- BiRuS (space group P2_1/c), at 600 K: r²SCAN frequency below which heat is carried in 100 nm grains (50%) 59 cm-1, frequency below which heat is carried in 100 nm grains (90%) 106 cm-1